Within PBEsol (partly with r2SCAN force constants) + T-matrix and Boltzmann transport, substitutional beryllium on the carbon site (Be_C) in 4H-SiC (4H polytype, quasi-cubic (k) C site, charge +4, Be relaxed off the site, like an interstitial beside a vacancy, no free-carrier scattering, averaged over directions) (remark: the same calculation in r2SCAN missed its lab check on dopants that give free carriers; the defect's scattering is probably a little low; from a small supercell, whose images affect the defect strongly) is found to have a phonon thermal conductivity at 300 K and a defect density of 1 × 10¹⁷ cm⁻³ of 423 W m⁻¹ K⁻¹, a phononic thermal conductivity at 300 K with 1 × 10¹⁸ defects per cubic centimeter of 408 W m⁻¹ K⁻¹, a kL (300 K, defect conc. 1e19 cm⁻³) of 326 W m⁻¹ K⁻¹ and a 300 K lattice thermal conductivity at a defect density of 1E20 cm-3 of 176 W m⁻¹ K⁻¹.